tetragonal CuNi₁₅Th₁₆N₃₂ (I4/m)
functional: r²SCAN
shear modulus: 91 GPa
Young's modulus: 234 GPa

Zr2VSi2 (P4/mbm)
functional: r²SCAN
formation energy: -0.82 eV per atom

orthorhombic Ca₂VSbO₆ (130) surface (Cmc2₁)
functional: r²SCAN
ionization energy: 4.96 eV

cubic TaFeRu₂ (110) surface (Fm3̄m)
functional: r²SCAN
surface energy: 2.80 J/m²

rhombohedral CaYO₂ (R3̄m)
functional: r²SCAN
bulk modulus: 92 GPa

orthorhombic Ta₄Pd (Fmmm)
functional: r²SCAN
bulk modulus: 206 GPa

cubic CsSi (P4̄3n)
functional: r2SCAN+rVV10
shear modulus: 6 GPa
Young's modulus: 17 GPa

sigma-phase W₂Ir
functional: r²SCAN
formation energy: -0.08 eV per atom

Ba8Zr3Sb4O24 (Pm-3m)
functional: r²SCAN
shear modulus: 88 GPa
Young's modulus: 217 GPa

rhombohedral Ti₉Pt₂C₈ (0001) surface (R3̄m)
functional: r²SCAN
surface energy: 1.03 J/m²

monoclinic RbSc₂₁Se₃₀ (C2/m)
functional: r²SCAN
bulk modulus: 26 GPa

chalcopyrite MgSnSb₂
functional: HSE06+D3
calculated band gap: 1.25 eV

orthorhombic V₅Re₄S (Cmcm)
functional: r²SCAN
bulk modulus: 274 GPa

α-PtO₂ (P3̄m1)
functional: HSE
calculated least direct gap: 3.60 eV

Ag2HgSnSe2S2 (C2)
functional: r2SCAN+rVV10
formation energy: -0.28 eV per atom

monoclinic LaNi₃Ge₃ (C2/m)
functional: r²SCAN
volume: 16.2 Å³ per atom